DFT results

single adsorbed niobium atom on bare (0001)-oriented theta-TaN terminated by its tantalum plane; RPBE (remark: the same calculation in r2SCAN+rVV10 missed its lab check on barriers); lowest hopping diffusion barrier 0.124 eV
lone Hf ad-atom on Cu(100); RPBE (remark: the same calculation in r2SCAN+rVV10 missed its lab check on barriers); lowest hopping diffusion barrier 0.528 eV; E_a (exchange mechanism, adatom with surface atom) 0.552 eV
a single Mo adatom on W(110) under 3% of biaxial tension; RPBE (remark: not checked against measurements); lowest hopping diffusion barrier 0.816 eV
adsorbed Rh monomer on graphene; rev-vdW-DF2 (remark: the same calculation in r2SCAN+rVV10 missed its lab check on barriers); lowest hopping diffusion barrier 0.226 eV
lone Cu ad-atom on Nb(110); r²SCAN+rVV10 (remark: this method missed its lab check on barriers); lowest hopping diffusion barrier 0.256 eV
single adsorbed Rh atom on Rh(111) surface-alloyed with Zn to 25% of the top layer; PBEsol (remark: not checked against measurements; the added element's arrangement is assumed); lowest hopping diffusion barrier 0.395 eV
isolated Mo adatom on Ti(0001) under 1.5% biaxial compressive strain; r²SCAN+rVV10 (remark: not checked against measurements; functionals disagree on its spin); lowest hopping diffusion barrier 0.022 eV
single H adatom on bare Ti-terminated TiN(111); RPBE (remark: the same calculation in r2SCAN+rVV10 missed its lab check on barriers; the program warned about an electronic state; the slab's magnetism may be an artefact); lowest hopping diffusion barrier 0.361 eV